First-principles data

r2SCAN run on amorphous In-Zn-O with In:Zn = 1:3, Zn atom (bonded to 4 O; 2.82 Å from the defect) at an O vacancy holding two H (charge +2; as one H on metal and a hydroxyl; the missing O was bonded to 2 In and 2 Zn; nearest metals Zn at 1.8 Å, Zn at 2.3 Å, In at 2.5 Å, In at 2.6 Å and Zn at 2.8 Å) (remark: not checked against measurements; a learned potential made the glass; without the cell's charged background, about 0.2 eV higher per unit of positive charge; with the core hole its sign may differ) finished: initial-state Zn 1s binding-energy shift (relative to its element's mean in the defect-free film) = 0.17 eV, initial-state Zn 1s binding-energy shift (relative to the same atom without the defect) = 0.12 eV
HSE06-D3//r2SCAN+rVV10 run on phenol adsorbed on bare α-Al2O3(0001), coverage 0.73 per nm², intact finished: adsorption energy (negative if bound) = -1.88 eV
RPBE//r2SCAN+rVV10 run on amorphous SiO2 with 1.4 × 10¹⁴ free OH groups/cm², etch step (*O)3Si(OH) + H2O(g) → (*O)2Si(OH)2 + *OH (H2O breaking the Si-O back bond), Si site with initial Si-O bond lengths of 1.62, 1.64, 1.64 and 1.66 Å, cleavage of the 1.66 Å bond, 1.45 nm² surface cell (remark: r2SCAN+rVV10 missed its lab check on barriers; a higher saddle may lie on the way; one patch of a glass that a learned potential made; one site of one small amorphous model; other bonds change too; the surface is metastable, as it has a lower form) finished: activation barrier (from the adsorbed state) = 1.37 eV, transition-state energy (relative to the separated reactants) = 0.90 eV, reverse barrier = 2.14 eV, overall barrier (largest rise from any state to a later one) = 1.37 eV
r2SCAN ΔSCF on r2SCAN+rVV10 geometries run on gaseous tris(isopropylcyclopentadienyl)lanthanum (La(iPrCp)3), C atom (bonded to 3 C and La; one of 3 alike), single molecule in vacuum (remark: its lab check passed, but lacked some of these elements) finished: core-level C 1s binding energy (from the vacuum level, calibrated to one measured line) = 289.38 eV, core-level C 1s binding-energy shift (relative to C bonded to 4 H in gaseous CH4) = -1.47 eV, initial-state part of the C 1s shift (relative to C bonded to 4 H in gaseous CH4) = 0.50 eV, final-state (screening) part of the C 1s shift (relative to C bonded to 4 H in gaseous CH4) = -1.97 eV
r2SCAN-D4//ωB97X-D3(BJ) run on the gas-phase ligand exchange Cu(iPr-amd) + Al(CH3)3 → Cu(CH3) + Al(iPr-amd)(CH3)2, iPr-amd: N,N'-diisopropylacetamidinate (remark: not checked against measurements) finished: transition-state enthalpy at 298 K (relative to the separated reactants, singlet path, step 2 of 2) = -144.8 kJ/mol
PBEsol ΔSCF on r2SCAN+rVV10 geometries run on F-terminated amorphous HfO2 (6.7 F nm⁻²), Cl atom (in ClMoO2; bonded to Mo) of reacted MoO2Cl2 (split into ClMoO2 (on Hf and O) and Cl (on Hf)), coverage 0.84 × 10¹⁴ cm⁻² (remark: not checked against measurements; one small patch, and a learned potential made the glass; the surface is metastable, as it has a lower form; other products may be lower) finished: core-level Cl 2p3/2 binding-energy shift (relative to Cl bonded to Mo in gaseous MoO2Cl2) = -1.23 eV
PBEsol run on theta-Al2Cu, nickel replacing aluminum (remark: not checked against measurements) finished: relaxation volume = -7.4 Å³, slope of the formation energy with tensile biaxial strain in the (001) plane = 19 meV/%, slope of the formation energy with tensile strain under uniaxial stress along [100] = 6 meV/%
HSE06 (relaxed in HSE06) run on interstitial H in amorphous In-Ga oxide (In:Ga = 1:1), 180-atom sample no. 5, Fermi level at the conduction band minimum, against ½H2 (remark: a learned potential made the glass; the activation energy is too high, to judge by measurements) finished: lowest formation energy plus long-range migration barrier (charge +1) = 0.37 eV
LDA run on polar orthorhombic (Pca21) Hf0.5Zr0.5O2 with Y on 12.5% of the cation sites and compensating vacancies on 3.12% of the O sites, stress-free, one quasi-random Hf14Zr14Y4O62 cell (remark: not checked against measurements) finished: Hill bulk modulus = 222 GPa, Hill shear modulus = 90 GPa
optB88-vdW//rev-vdW-DF2 run on reaction Rh(CH2CHCH2)(CO)2(g) + 17/2 O3(g) → Rh(s) + 3 CO2(g) + 2 CO(g) + 17/2 O2(g) + 5/2 H2O(g) (remark: this method missed its lab check, putting depositions too far uphill) finished: electronic reaction energy = -28.43 eV, reaction free energy with each gas at 1 bar (200 °C) = -32.67 eV, reaction free energy with each gas at 1 bar (300 °C) = -33.58 eV, reaction free energy with each gas at 1 bar (400 °C) = -34.46 eV
rev-vdW-DF2 run on the reaction Ru(MeCp)* → Ru* + (MeCp)* on Ru(0001) (remark: DFT didn't follow the whole path) finished: Ru-C distance in the transition state (breaking bond) = 2.35 Å, magnitude of the transition state's imaginary frequency (rigid slab) = 91 cm-1, net Bader charge on the adsorbate in the transition state = -0.41 e, zero-point correction to the forward barrier = -0.13 eV
PBEsol run on hydroxylated wurtzite ZnO(0001) (5.6 bridging OH/nm²), band of the Zn-O stretch of O bonded to Mo and Zn (mixed with the skeletal bend at Mo bonded to Cl and four O; one mode per cell) at the reacting site after the step O-H* + MoO2Cl2 → O-MoO2Cl* + HCl, supercell cross-section 1.1 nm² (remark: not checked against measurements; the slab has an unscreened polarization field; the product may have lower forms; rough, from few k-points) finished: infrared intensity (per cell, summed over both in-plane directions) = 1.7 km/mol